formula	space group	functional	density of states within about 0.4 eV of the Fermi level [states/eV per atom]
ordered Mg<sub>1.5</sub>Zn<sub>0.5</sub>In	No. 123	M06-SX	0.306